- Mg2SbTe2 [P63/mmc, no. 194]: PBE+D3(BJ) unit cell dimension a 4.402 Å, lattice parameter c 16.20 Å, D_calc 5.198 g/cm^3, average nearest-neighbor distance 2.864 Å